Relaxed structures from a DFT study of O on As's site near the interface of Al2O3 on As-terminated In0.5Ga0.5As(001)

They can include metastable forms and reference structures, such as a clean host or a free molecule. Learned potentials proposed many of the starting structures, and made any amorphous part.

A periodic cell (Al116As111Ga48H8In48O163, net moment 1 μB), relaxed in HSE06:
494
Lattice="11.849 11.7451 0 -11.849 11.7451 0 -0.5169 -0.4714 31.2563" pbc="T T T"
As 4.163 4.715 0.199
As -10.905 12.463 0.229
As 0.958 12.469 0.232
As -3.895 13.796 0.24
As 7.951 13.797 0.239
As 4.165 16.45 0.208
As -3.711 7.718 0.28
As -3.714 19.472 0.279
As -1.19 4.819 0.398
H 5.263 5.75 0.385
As -1.186 16.575 0.403
H 5.265 17.485 0.393
As 0.675 6.486 0.492
As 0.68 18.239 0.5
As -8.375 9.344 0.634
As 3.478 9.346 0.631
As -2.228 9.672 0.65
As 9.614 9.681 0.655
In -6.045 8.708 1.542
In 5.804 8.71 1.547
In -0.033 2.742 1.561
Ga -9.173 11.469 1.613
Ga 2.685 11.469 1.618
In -0.024 14.494 1.558
In -6.108 14.684 1.667
In 5.749 14.676 1.686
Ga -3.305 11.732 1.751
Ga 8.535 11.738 1.762
Ga 2.639 5.71 1.898
Ga -2.825 5.91 1.881
In -0.131 8.593 1.888
Ga 2.642 17.455 1.905
Ga -2.828 17.667 1.878
In -0.138 20.347 1.89
As 4.146 13.044 3.035
As -7.711 13.057 3.012
As -4.441 4.388 3.137
As -1.737 13.123 3.102
As 10.103 13.126 3.119
As -4.453 16.141 3.116
As 4.203 7.187 3.177
As -4.585 10.152 3.202
As 7.255 10.16 3.214
As 4.203 18.934 3.183
As 1.435 4.101 3.289
As 1.419 10.117 3.304
As 1.433 15.85 3.299
As 1.409 21.872 3.307
As -1.683 7.271 3.52
As -1.694 19.028 3.523
In -6.177 11.647 4.627
Ga -3.132 14.561 4.58
Ga 8.727 14.559 4.623
In 5.727 5.709 4.687
Ga 2.826 8.623 4.692
In -0.237 11.606 4.661
In 5.673 11.637 4.674
In 11.604 11.614 4.675
Ga -8.977 14.465 4.687
Ga 2.87 14.461 4.691
In 5.733 17.457 4.691
Ga 2.816 20.375 4.689
In -0.107 5.624 4.776
Ga -3.18 8.735 4.773
Ga 8.658 8.747 4.783
In -0.113 17.383 4.776
As -7.701 10.148 6.144
As -10.408 13.029 6.135
As 1.444 13.014 6.13
As -4.492 13.067 6.056
As 7.337 13.087 6.106
As -1.764 4.212 6.206
As 4.197 4.2 6.172
As -4.538 7.202 6.168
As 1.471 7.16 6.177
As 4.154 10.111 6.185
As -1.778 10.168 6.199
As 10.054 10.182 6.214
As -1.806 15.969 6.165
As 4.19 15.952 6.172
As 1.457 18.921 6.185
As -4.56 18.954 6.172
Ga -3.142 5.738 7.626
Ga 2.805 5.686 7.626
In -0.161 8.641 7.616
In -6.114 8.682 7.632
Ga -9.071 11.577 7.639
Ga -3.149 11.636 7.608
Ga 8.691 11.648 7.637
In -6.042 14.477 7.608
In -0.149 14.509 7.588
Ga 2.806 17.442 7.622
Ga -3.166 17.49 7.616
In -0.178 20.404 7.631
In -0.089 2.772 7.666
In 5.727 8.634 7.708
Ga 2.781 11.567 7.65
In 5.779 14.514 7.657
As -4.507 4.282 9.111
As -1.764 7.188 9.103
As -10.433 10.124 9.117
As -4.484 10.139 9.073
As 1.426 10.095 9.116
As 7.329 10.165 9.106
As -7.646 13.027 9.08
As -1.751 13.061 9.063
As 4.158 13.05 9.112
As 10.09 13.087 9.093
As -4.505 15.988 9.083
As 1.413 15.999 9.075
As -1.803 18.945 9.098
As 4.147 18.928 9.078
As 1.525 4.244 9.164
As 4.138 7.094 9.16
Ga -3.111 2.822 10.548
Ga -3.104 14.538 10.511
Ga 2.786 14.546 10.549
In -0.22 17.438 10.545
In -0.14 -0.089 10.573
In -0.178 5.689 10.561
Ga 2.775 8.603 10.59
Ga -3.129 8.692 10.571
Ga 8.655 8.666 10.575
In -6.06 11.572 10.57
In -0.176 11.593 10.553
In 5.758 11.609 10.616
Ga -8.758 14.635 10.618
In -6.251 17.213 10.622
In 5.713 17.479 10.579
Ga 2.779 20.363 10.562
O -7.357 15.571 11.549
As -4.541 7.225 12.012
As 1.368 7.165 12.048
As -7.663 10.071 11.994
As 4.181 10.061 12.014
As 10.084 10.166 12.034
As 1.382 13.123 11.999
As 7.372 13.143 12.029
As -10.361 13.224 11.978
As -4.511 13.159 11.985
As -1.782 15.959 12.045
As -4.655 18.873 11.993
As 1.363 18.902 12.007
As -1.753 4.222 12.065
As -1.78 10.186 12.052
As 4.133 15.994 12.064
Ga -9.072 11.609 13.305
Ga 2.79 11.6 13.331
In -6.256 14.683 13.252
Ga -3.186 5.721 13.421
Ga -3.231 17.45 13.404
In -0.196 8.677 13.524
Ga 8.769 11.718 13.491
Ga -3.117 11.756 13.481
Ga 2.672 17.415 13.499
In -0.201 20.389 13.495
In -0.135 2.804 13.603
Ga 2.648 5.712 13.616
In -6.103 8.648 13.581
In 5.735 8.627 13.6
In -0.174 14.547 13.591
In 5.8 14.587 13.553
As -7.751 13.101 14.725
As -10.434 10.244 14.8
As 1.404 10.275 14.843
As 4.149 13.006 14.807
As -1.89 7.174 14.886
As -4.464 10.288 14.876
As 7.404 10.254 14.883
As -4.679 16.153 14.936
As -1.898 18.88 14.861
As 4.012 18.879 14.931
As 3.974 7.207 15.01
As -1.7 1.346 15.131
As -4.538 4.424 15.057
As -1.746 13.113 15.125
As 1.378 15.99 15.142
As 1.341 4.268 15.209
Ga -3.095 8.809 16.316
Ga 8.784 8.78 16.312
Ga -9.003 8.877 16.269
In -6.241 11.623 16.301
Ga 2.82 8.944 16.369
In 5.649 11.557 16.367
Ga -9.084 14.309 16.432
Ga 2.783 14.283 16.424
Ga -3.243 14.691 16.382
Ga -3.133 2.945 16.456
In -0.363 5.83 16.525
In -0.339 17.536 16.477
In 5.492 5.749 16.563
In -11.925 11.518 16.598
In -0.12 11.556 16.616
In 5.513 17.484 16.57
As -5.296 8.009 17.505
As 0.705 8.031 17.533
As 6.58 7.988 17.525
As 0.739 19.734 17.476
H -3.44 12.101 17.695
H 8.446 12.089 17.732
As -4.554 13.131 17.749
As -7.169 9.664 17.818
As -9.711 12.329 17.768
As 2.105 12.333 17.783
As 7.337 13.125 17.75
As -7.276 15.28 17.76
As 4.57 15.276 17.764
As -1.245 9.514 17.923
As 4.722 9.642 17.912
As -1.199 21.221 17.905
As -1.885 16.259 18.229
As -1.876 4.518 18.266
H 1.059 19.435 18.926
H 1.002 7.74 18.989
Al 3.009 3.962 19.444
Al 3.002 15.708 19.443
O -2.272 11.538 19.734
O 9.598 11.512 19.747
O 1.408 4.671 19.756
O -4.981 5.918 19.823
O 1.401 16.418 19.752
O -4.966 17.653 19.834
Al -0.166 3.754 19.865
Al 6.921 7.848 19.918
Al -4.945 7.86 19.901
Al -0.178 15.505 19.853
O -0.005 1.965 19.957
Al -3.228 5.723 19.98
O -0.012 13.718 19.963
Al -3.21 17.466 19.974
Al -10.277 12.802 20.068
Al 1.563 12.809 20.082
O -4.919 9.631 20.188
O 6.949 9.611 20.209
Al -4.387 13.5 20.18
Al 7.463 13.495 20.179
O -7.341 12.11 20.316
O 4.496 12.108 20.323
O -3.087 7.498 20.399
O -3.07 19.238 20.403
Al -1.449 1.057 20.5
O -2.719 2.339 20.523
Al -3.529 10.687 20.509
Al 8.323 10.682 20.521
Al -1.458 12.815 20.497
O -2.725 14.099 20.518
O 3.822 5.17 20.567
Al -6.232 10.837 20.617
Al 5.602 10.814 20.577
O 3.816 16.921 20.561
O -9.103 14.251 20.652
O 2.743 14.257 20.663
O -5.752 14.547 20.708
O 6.098 14.545 20.706
Al -7.35 13.72 20.761
Al 4.499 13.719 20.761
Al -6.381 5.762 20.876
Al 5.477 5.753 20.878
O -4.737 11.926 20.936
O 7.105 11.918 20.916
Al 2.132 5.845 21.048
Al 2.126 17.594 21.044
O -6.407 7.528 21.084
O 5.45 7.516 21.09
O -10.72 11.625 21.265
O 1.118 11.631 21.277
O 2.631 7.526 21.406
O 2.63 19.273 21.406
O -0.7 3.867 21.593
O -3.11 4.966 21.605
O 0.392 6.389 21.603
O -0.706 15.622 21.583
O -3.106 16.714 21.605
O 0.39 18.139 21.604
Al -2.021 8.26 21.658
Al -2.013 20.003 21.664
O -0.318 8.89 21.843
O -0.311 20.639 21.847
O -2.72 9.893 21.867
O 9.135 9.888 21.88
Al -2.514 3.33 22.013
Al -7.714 8.331 22.009
Al 4.141 8.324 22.005
O -7.119 10.048 22.013
O 4.727 10.04 22.001
Al -2.514 15.08 22.014
O -1.346 0.751 22.279
O -1.359 12.5 22.275
O -5.61 5.136 22.4
Al 1.076 7.856 22.385
Al -11.205 10.407 22.36
Al 0.638 10.404 22.361
O -5.606 16.877 22.407
Al 1.079 19.604 22.387
O 1.991 4.767 22.503
O -7.432 14.406 22.497
O 4.418 14.409 22.496
Al -5.667 15.077 22.46
Al 6.182 15.079 22.456
O 1.988 16.513 22.498
Al 0.192 4.989 22.631
O -4.051 14.304 22.648
O 7.796 14.303 22.646
Al 0.19 16.734 22.627
Al 2.717 3.202 22.732
Al 2.713 14.945 22.719
Al -3.928 5.901 22.921
Al -3.923 17.646 22.921
O -2.583 7.176 22.982
O -9.922 9.405 23.026
O 1.918 9.402 23.027
O -2.579 18.921 22.988
Al -2.121 10.866 23.213
Al 9.735 10.861 23.222
Al -0.431 1.856 23.328
O 1.246 2.429 23.299
Al -0.432 13.597 23.325
O 1.242 14.176 23.295
Al -7.057 10.983 23.578
Al 4.794 10.982 23.563
O -1.745 3.006 23.67
O -7.748 7.729 23.713
O 4.1 7.725 23.711
O -5.957 12.497 23.75
O 5.893 12.496 23.747
O -1.74 14.755 23.667
O -0.448 10.74 23.812
O -0.439 22.482 23.817
O -3.383 11.775 24.014
O 8.468 11.774 24.012
Al -4.379 13.235 24.017
Al 7.47 13.234 24.015
O 1.236 7.298 24.083
O -8.309 12.262 24.116
O 3.54 12.261 24.107
O 1.237 19.05 24.086
O -4.765 7.05 24.236
O -4.764 18.791 24.24
O -0.401 5.172 24.319
O -5.728 14.9 24.312
O 6.12 14.901 24.309
O -0.398 16.92 24.317
O -3.532 4.861 24.385
O -5.722 10.012 24.369
O 6.126 10.01 24.36
Al -7.211 13.689 24.433
Al 4.637 13.689 24.427
O -3.529 16.604 24.384
O -2.807 9.443 24.511
O 9.045 9.443 24.52
O 3.226 3.297 24.608
Al -3.048 7.722 24.62
Al -9.271 8.574 24.554
Al 2.577 8.572 24.55
O 3.223 15.042 24.604
Al -3.046 19.466 24.625
Al -6.464 7.182 24.78
Al 5.385 7.181 24.778
O -8.085 9.971 24.846
O 3.762 9.971 24.838
Al -1.889 4.293 24.895
Al 7.705 10.45 24.947
Al -1.885 16.039 24.895
O -0.02 1.403 25
Al -4.142 10.451 24.952
O -0.021 13.147 24.997
Al -5.173 4.637 25.097
Al -5.171 16.386 25.095
Al 1.536 2.389 25.2
Al 1.536 14.136 25.195
O 5.106 5.477 25.257
Al 0.821 6.089 25.318
O 5.106 17.222 25.256
Al 0.822 17.837 25.317
Al -11.972 11.466 25.393
Al -0.126 11.465 25.39
Al -8.824 11.45 25.668
Al 3.024 11.45 25.659
Al 3.595 4.61 25.802
O -3.951 13.414 25.808
O 7.898 13.413 25.807
Al 3.594 16.353 25.799
O 2.478 5.901 25.937
O -10.49 10.743 25.935
O 1.357 10.743 25.93
O 2.478 17.646 25.937
O -2.272 6.99 25.954
Al -6.531 9.842 25.987
Al 5.314 9.843 25.978
O -2.27 18.731 25.958
O 0.996 3.681 26.232
O 0.995 15.425 26.232
O -6.525 8.085 26.312
O 5.323 8.086 26.308
O 2.228 8.437 26.306
O -9.385 13.047 26.276
O 2.464 13.046 26.27
O -6.907 13.722 26.257
O 4.942 13.721 26.253
O 2.23 20.182 26.31
O -1.987 3.453 26.443
O -1.985 15.198 26.442
O -1.517 11.794 26.48
O 10.333 11.794 26.481
Al -2.325 1.667 26.6
O -4.738 10.24 26.588
O 7.107 10.241 26.583
Al -2.324 13.413 26.599
O -5.03 15.849 26.744
O 6.817 15.846 26.745
Al -5.293 14.087 26.754
Al 6.554 14.084 26.754
O 0.304 6.706 26.906
O -7.429 11.109 26.87
O 4.417 11.108 26.864
O 0.306 18.451 26.906
Al -1.254 7.548 27.241
Al -1.252 19.291 27.244
O -0.698 9.248 27.266
Al 1.142 9.554 27.335
O -0.697 20.992 27.267
Al 1.142 21.298 27.338
O 3.511 3.853 27.445
O 3.512 15.597 27.444
Al 2.154 6.986 27.464
Al -8.346 13.779 27.529
Al 3.502 13.778 27.524
Al 2.153 18.73 27.466
Al 1.116 3.652 27.969
Al -6.639 7.612 28.046
Al 5.211 7.614 28.042
Al -1.215 10.824 27.983
Al 10.634 10.823 27.983
Al 1.114 15.396 27.968
O 3.837 6.525 28.243
Al 7.694 10.013 28.245
O 3.835 18.268 28.248
Al -2.153 3.705 28.299
Al -5.09 4.844 28.344
Al -4.154 10.013 28.251
Al -2.153 15.452 28.297
Al -5.088 16.592 28.342
O -2.472 1.932 28.366
O -5.258 6.577 28.431
O 6.592 6.58 28.429
O -3.447 8.461 28.389
O 8.404 8.463 28.386
O -11.377 11.122 28.375
O 0.472 11.123 28.374
O -2.472 13.678 28.366
O -4.947 13.77 28.418
O 6.9 13.77 28.419
O 1.859 2.124 28.612
O 1.789 8.447 28.648
Al -7.091 11.217 28.633
Al 4.757 11.216 28.627
O 1.859 13.868 28.608
O -0.489 4.097 28.669
O 1.69 5.281 28.7
O -2.796 11.113 28.705
O 9.052 11.113 28.703
O -0.49 15.842 28.671
O 1.69 17.022 28.704
O 1.788 20.191 28.65
O -3.382 4.909 28.753
O -1.502 6.75 28.828
O -7.136 9.153 28.776
O 4.715 9.155 28.772
O -3.381 16.656 28.753
O -1.5 18.496 28.831
O -7.39 13.079 28.891
O 4.458 13.078 28.887
Al 3.617 4.888 28.965
O -5.296 11.172 28.997
O 6.552 11.172 28.993
Al 3.617 16.629 28.968
Al -3.404 6.853 29.1
Al -3.403 18.601 29.099
O -8.861 11.035 29.179
O 2.989 11.034 29.175
Al -3.852 12.546 29.191
Al 7.995 12.545 29.191
O -6.42 15.838 29.206
O 5.427 15.836 29.209
Al -0.079 5.723 29.335
Al -10.287 12.197 29.345
Al 1.565 12.197 29.343
Al -0.08 17.465 29.344
Al -8.778 9.274 29.578
Al 3.073 9.275 29.575
Al -6.177 14.097 29.688
Al 5.669 14.094 29.689
H -2.341 9.412 30.474
H -2.352 21.178 30.478

A periodic cell (Al116As111Ga48H8In48O163, charge -1), relaxed in HSE06:
494
Lattice="11.849 11.7451 0 -11.849 11.7451 0 -0.5169 -0.4714 31.2563" pbc="T T T"
As 4.155 4.716 0.2
As -10.905 12.477 0.228
As 0.948 12.467 0.24
As -3.907 13.802 0.239
As 7.943 13.8 0.243
As 4.16 16.467 0.213
As -3.717 7.729 0.286
As -3.722 19.467 0.284
As -1.195 4.824 0.401
H 5.255 5.751 0.387
As -1.194 16.571 0.409
H 5.271 17.489 0.401
As 0.671 6.49 0.498
As 0.669 18.241 0.509
As 3.47 9.339 0.634
As -8.381 9.357 0.634
As -2.235 9.682 0.664
As 9.604 9.677 0.662
In -0.042 2.747 1.571
In -6.058 8.72 1.561
In 5.789 8.701 1.568
Ga -9.18 11.48 1.622
Ga 2.67 11.458 1.631
In -0.039 14.491 1.575
In -6.12 14.687 1.684
In 5.725 14.668 1.689
Ga -3.318 11.741 1.768
Ga 8.529 11.733 1.773
Ga 2.633 5.71 1.909
Ga -2.832 5.917 1.884
In -0.14 8.595 1.902
Ga 2.635 17.469 1.917
Ga -2.84 17.66 1.887
In -0.152 20.345 1.91
As 4.137 13.024 3.046
As -7.726 13.064 3.032
As -4.472 4.398 3.121
As -1.758 13.13 3.126
As 10.091 13.128 3.124
As -4.465 16.14 3.134
As 4.194 7.179 3.199
As -4.605 10.172 3.22
As 7.249 10.151 3.222
As 4.183 18.961 3.201
As 1.423 4.107 3.302
As 1.412 10.111 3.325
As 1.433 15.849 3.3
As 1.397 21.882 3.311
As -1.692 7.272 3.533
As -1.706 19.019 3.535
Ga -3.156 14.564 4.621
Ga 8.684 14.562 4.601
In 5.715 5.7 4.72
Ga 2.816 8.613 4.725
In -0.251 11.605 4.675
In 5.652 11.601 4.696
In 11.595 11.614 4.691
In -6.188 11.671 4.668
Ga -8.995 14.476 4.715
Ga 2.862 14.451 4.697
In 5.709 17.464 4.691
Ga 2.806 20.416 4.726
In -0.107 5.633 4.804
Ga -3.195 8.744 4.778
Ga 8.644 8.732 4.803
In -0.116 17.375 4.784
As 1.449 12.997 6.136
As -4.54 13.106 6.121
As 7.311 13.081 6.093
As -1.836 4.235 6.167
As 4.179 4.198 6.207
As 1.48 7.15 6.224
As -4.585 7.231 6.163
As 4.17 10.057 6.232
As -7.739 10.22 6.202
As -1.802 10.176 6.21
As 10.044 10.176 6.219
As -10.431 13.041 6.156
As -1.799 15.963 6.181
As 4.178 15.95 6.174
As -4.562 18.938 6.199
As 1.455 18.923 6.183
In -0.207 2.76 7.606
Ga -3.203 5.753 7.612
In -0.179 8.646 7.623
In -6.14 8.725 7.647
Ga 8.647 11.628 7.628
Ga -3.17 11.652 7.625
In -0.139 14.498 7.596
Ga 2.801 17.448 7.629
Ga -3.164 17.473 7.648
In -0.169 20.405 7.632
Ga 2.827 5.686 7.707
Ga 2.783 11.537 7.657
In -6.086 14.517 7.724
In 5.759 14.501 7.657
In 5.7 8.531 7.798
Ga -9.07 11.691 7.75
As -4.54 4.282 9.108
As 1.319 4.286 9.077
As -1.861 7.24 9.073
As -10.44 10.138 9.123
As 1.448 10.053 9.124
As 7.32 10.134 9.106
As -4.553 10.211 9.099
As -1.728 13.042 9.066
As 4.153 13.03 9.118
As 10.031 13.069 9.081
As -4.497 16.02 9.146
As 1.417 15.998 9.081
As -1.782 18.949 9.101
As 4.134 18.945 9.081
As 4.243 6.921 9.324
As -7.776 13.234 9.284
Ga -3.151 2.812 10.548
In -0.306 5.738 10.526
In -0.157 11.562 10.548
Ga -3.089 14.517 10.512
Ga 2.806 8.516 10.57
Ga -3.195 8.734 10.568
Ga 8.692 8.681 10.585
In 5.747 11.57 10.619
In 11.622 11.601 10.551
In -6.109 11.686 10.613
Ga 2.784 14.535 10.552
In -0.214 17.438 10.558
In 5.688 17.485 10.58
Ga 2.776 20.387 10.577
Ga 2.577 3.051 10.8
In -6.139 17.018 11.026
As 1.295 1.368 12.034
As 1.302 7.146 11.999
As -4.572 7.233 12.014
As 4.183 10.007 12.01
As -7.669 10.103 12.004
As -1.774 10.161 12.039
As 1.389 13.103 11.998
As 7.344 13.124 12.032
As -4.46 13.158 12.034
As -4.536 18.919 11.989
As 1.373 18.911 12.013
As -1.8 4.214 12.063
O 3.263 4.245 12.052
As 10.07 10.157 12.063
As -1.759 15.949 12.054
As 4.122 15.992 12.071
In -6.066 14.976 13.144
Ga 2.542 5.437 13.284
Ga 2.795 11.56 13.307
Ga -9.028 11.68 13.328
Ga -3.227 5.71 13.417
Ga -3.154 17.487 13.431
In -0.219 8.639 13.502
Ga -3.076 11.735 13.483
Ga 8.729 11.696 13.504
Ga 2.676 17.425 13.513
In -0.147 20.432 13.506
In -0.246 2.755 13.641
In 5.757 8.556 13.577
In -6.11 8.673 13.587
In -0.156 14.534 13.596
In 5.777 14.57 13.559
As -7.622 13.239 14.605
As 3.991 6.929 14.773
As 1.43 10.198 14.802
As -10.392 10.294 14.819
As 4.132 12.979 14.801
As -1.911 7.145 14.877
As 7.378 10.223 14.891
As -4.433 10.28 14.88
As -1.817 18.911 14.876
As 4.004 18.904 14.946
As -4.5 16.144 15.021
As 1.337 4.207 15.139
As -4.568 4.41 15.068
As -1.681 13.065 15.145
As -1.776 1.31 15.182
As 1.393 15.985 15.153
Ga 2.87 8.713 16.145
In -6.23 11.677 16.223
Ga -3.075 8.792 16.324
Ga 8.791 8.766 16.304
Ga -8.995 8.911 16.297
In 5.587 11.488 16.362
Ga -9.037 14.274 16.359
Ga 2.788 14.27 16.426
Ga -3.133 14.669 16.427
Ga -3.195 2.914 16.488
In 5.54 5.68 16.504
In -0.353 5.775 16.462
In -0.302 17.543 16.5
In -11.928 11.516 16.611
In -0.048 11.485 16.604
In 5.506 17.501 16.573
As 0.748 7.949 17.455
As 6.571 7.932 17.479
As -5.293 8.027 17.507
As 0.757 19.749 17.509
H -3.444 12.06 17.709
H 8.393 12.051 17.732
As -4.525 13.125 17.732
As 4.639 9.493 17.784
As -7.135 9.726 17.803
As -9.701 12.333 17.752
As 2.146 12.312 17.792
As 7.274 13.075 17.774
As -7.286 15.257 17.762
As 4.577 15.276 17.765
As -1.179 9.449 17.911
As -1.201 21.218 17.919
As -1.876 4.504 18.248
As -1.852 16.266 18.253
H 1.09 7.647 18.9
H 1.085 19.472 18.962
Al 3.004 3.974 19.429
Al 3.011 15.703 19.442
O -2.251 11.515 19.736
O 9.605 11.522 19.733
O 1.404 4.678 19.752
O -4.971 5.918 19.819
O 1.413 16.412 19.762
O -4.966 17.656 19.829
Al -0.167 3.756 19.856
Al -4.94 7.861 19.897
Al 6.907 7.854 19.881
Al -0.167 15.504 19.864
O 0.003 1.968 19.951
Al -3.215 5.725 19.968
O -0.009 13.713 19.964
Al -3.209 17.47 19.969
Al -10.266 12.806 20.056
Al 1.56 12.8 20.073
O -4.913 9.627 20.197
O 6.934 9.635 20.16
Al -4.384 13.502 20.154
Al 7.471 13.483 20.19
O -7.347 12.124 20.324
O 4.55 12.102 20.31
O -3.078 7.499 20.396
O -3.081 19.248 20.394
Al -1.44 1.062 20.493
O -2.715 2.34 20.522
Al -3.527 10.687 20.508
Al 8.34 10.675 20.498
Al -1.455 12.806 20.493
O -2.721 14.089 20.519
O 3.822 5.18 20.557
Al -6.239 10.839 20.587
O 3.825 16.916 20.565
Al 5.655 10.844 20.659
Al -7.341 13.744 20.731
Al 4.509 13.718 20.744
O 2.75 14.245 20.663
O -9.107 14.266 20.666
O 6.11 14.539 20.71
O -5.735 14.557 20.699
Al -6.372 5.76 20.87
Al 5.478 5.761 20.871
O -4.736 11.93 20.915
Al 2.133 5.852 21.042
O 7.149 11.914 20.978
Al 2.136 17.59 21.047
O -6.401 7.524 21.083
O 5.452 7.528 21.08
O -10.721 11.627 21.253
O 1.127 11.631 21.282
O 2.634 7.531 21.41
O 2.635 19.272 21.405
O -0.697 3.869 21.587
O -3.104 4.969 21.598
O 0.394 6.394 21.603
O -0.695 15.609 21.597
O -3.099 16.715 21.601
O 0.397 18.134 21.606
Al -2.018 8.263 21.656
Al -2.013 20.002 21.652
O -0.311 20.638 21.838
O -0.314 8.893 21.85
O -2.719 9.894 21.871
O 9.133 9.886 21.868
Al -2.51 3.333 22.01
Al -7.707 8.332 22.003
Al 4.145 8.328 22.006
O 4.744 10.046 22.024
O -7.119 10.05 21.999
Al -2.511 15.076 22.012
O -1.344 0.75 22.272
Al -11.206 10.41 22.349
O -1.353 12.497 22.275
O -5.603 5.135 22.397
Al 1.08 7.859 22.388
Al 0.641 10.406 22.366
O -5.603 16.884 22.401
Al 1.081 19.605 22.381
O 1.995 4.769 22.495
O -7.421 14.415 22.484
O 4.424 14.401 22.492
Al -5.66 15.081 22.452
Al 6.185 15.078 22.457
O 1.998 16.511 22.502
Al 0.198 4.988 22.625
Al 0.2 16.731 22.631
Al 2.717 3.194 22.692
O -4.046 14.31 22.652
O 7.802 14.308 22.652
Al 2.72 14.938 22.712
Al -3.922 5.9 22.915
Al -3.92 17.647 22.914
O -2.585 7.179 22.981
O -9.924 9.408 23.019
O 1.925 9.406 23.031
O -2.577 18.923 22.98
Al -2.116 10.87 23.211
Al 9.733 10.864 23.21
Al -0.426 1.856 23.319
O 1.248 2.433 23.287
Al -0.427 13.601 23.32
O 1.249 14.174 23.294
Al -7.054 10.989 23.563
Al 4.796 10.984 23.589
O -1.739 3.007 23.666
O -7.747 7.733 23.71
O 4.107 7.731 23.713
O -5.954 12.5 23.748
O -1.739 14.751 23.671
O -0.446 10.738 23.817
O 5.897 12.497 23.757
O -0.441 22.482 23.809
O -3.381 11.777 24.013
O 8.475 11.776 24.017
Al -4.377 13.239 24.016
Al 7.475 13.235 24.016
O 1.242 7.301 24.085
O -8.308 12.268 24.105
O 3.544 12.263 24.119
O 1.238 19.054 24.08
O -4.766 7.043 24.241
O -4.761 18.795 24.236
O -0.398 5.174 24.312
O -5.727 14.905 24.308
O 6.12 14.906 24.31
O -0.395 16.92 24.319
O -3.527 4.861 24.38
O -5.723 10.014 24.36
O 6.132 10.014 24.375
Al -7.211 13.697 24.421
Al 4.64 13.694 24.431
O -3.525 16.609 24.382
Al -9.271 8.581 24.548
O -2.809 9.443 24.514
O 9.046 9.444 24.512
O 3.227 3.299 24.597
Al -3.049 7.722 24.62
Al 2.581 8.573 24.555
O 3.227 15.041 24.605
Al -3.043 19.467 24.618
Al -6.466 7.183 24.779
Al 5.39 7.185 24.78
O -8.086 9.977 24.836
O 3.767 9.972 24.85
Al -1.884 4.293 24.891
Al -4.143 10.453 24.946
Al -1.883 16.037 24.894
O -0.011 1.404 24.99
Al 7.714 10.454 24.956
O -0.014 13.146 24.993
Al -5.171 4.646 25.094
Al -5.168 16.388 25.092
Al 1.544 2.397 25.185
Al 1.541 14.135 25.195
O 5.11 5.48 25.254
Al 0.826 6.086 25.315
O 5.103 17.224 25.257
Al 0.822 17.847 25.314
Al -11.971 11.469 25.385
Al -0.123 11.467 25.392
Al -8.823 11.456 25.658
Al 3.026 11.451 25.67
Al 3.597 4.61 25.793
O -3.95 13.417 25.807
O 7.899 13.417 25.808
Al 3.592 16.354 25.8
O 2.483 5.904 25.935
O -10.49 10.746 25.928
O 1.359 10.745 25.936
O 2.475 17.647 25.936
O -2.272 6.991 25.954
Al -6.534 9.847 25.978
Al 5.323 9.844 25.992
O -2.27 18.74 25.956
O 0.998 3.687 26.222
O -6.907 13.728 26.25
O 0.997 15.42 26.235
O -6.527 8.09 26.309
O 5.329 8.087 26.313
O 2.231 8.439 26.31
O 2.466 13.048 26.278
O -9.384 13.052 26.268
O 4.943 13.728 26.257
O 2.232 20.186 26.305
O -1.984 3.456 26.441
O -1.984 15.201 26.444
O -1.513 11.8 26.483
O 10.337 11.801 26.478
Al -2.324 1.672 26.601
O -4.741 10.244 26.582
O 7.117 10.242 26.592
Al -2.325 13.416 26.602
O -5.028 15.852 26.741
O 6.819 15.854 26.743
Al -5.294 14.09 26.752
Al 6.556 14.092 26.755
O 0.306 6.708 26.899
O -7.431 11.112 26.863
O 4.424 11.112 26.872
O 0.306 18.46 26.9
Al -1.251 7.548 27.239
Al -1.252 19.296 27.245
O -0.698 9.25 27.267
Al 1.142 9.555 27.338
O -0.697 20.997 27.266
Al 1.144 21.304 27.333
O 3.51 3.857 27.44
O 3.509 15.602 27.448
Al 2.154 6.985 27.466
Al -8.346 13.783 27.522
Al 3.502 13.782 27.532
Al 2.151 18.734 27.464
Al 1.116 3.659 27.96
Al -6.642 7.618 28.044
Al 5.212 7.614 28.047
Al -1.215 10.826 27.985
Al 10.637 10.83 27.982
Al 1.115 15.398 27.971
O 3.838 6.526 28.246
Al -4.156 10.018 28.246
O 3.834 18.272 28.245
Al -2.153 3.712 28.3
Al -5.091 4.851 28.343
Al 7.699 10.016 28.256
Al -2.152 15.453 28.301
Al -5.088 16.593 28.341
O -2.471 1.938 28.367
O -5.261 6.584 28.43
O 6.594 6.581 28.43
O -3.45 8.466 28.389
O 8.408 8.464 28.394
O -11.374 11.128 28.37
O 0.473 11.123 28.378
O -2.472 13.68 28.368
O -4.949 13.774 28.417
O 6.902 13.774 28.419
O 1.858 2.13 28.603
O 1.79 8.448 28.65
Al -7.094 11.221 28.627
Al 4.759 11.22 28.636
O 1.86 13.87 28.615
O 1.79 20.198 28.646
O -0.488 4.102 28.666
O 1.689 5.288 28.695
O -2.798 11.117 28.702
O 9.056 11.119 28.704
O -0.489 15.842 28.675
O 1.686 17.029 28.704
O -3.383 4.915 28.752
O -1.501 6.754 28.827
O -7.138 9.159 28.773
O 4.715 9.156 28.775
O -3.381 16.657 28.754
O -1.498 18.496 28.831
O -7.391 13.084 28.884
O 4.46 13.082 28.892
Al 3.619 4.888 28.965
O -5.299 11.176 28.991
O 6.554 11.174 28.999
Al 3.615 16.636 28.971
Al -3.405 6.861 29.105
Al -3.402 18.602 29.107
O -8.862 11.042 29.176
O 2.99 11.037 29.182
Al -3.855 12.55 29.194
Al 7.997 12.551 29.196
O -6.422 15.841 29.203
O 5.428 15.841 29.208
Al -0.081 5.725 29.343
Al -10.287 12.205 29.343
Al 1.562 12.198 29.352
Al -0.083 17.465 29.355
Al -8.78 9.282 29.579
Al 3.073 9.275 29.581
Al -6.179 14.099 29.689
Al 5.673 14.099 29.693
H -2.348 9.432 30.488
H -2.353 21.174 30.488
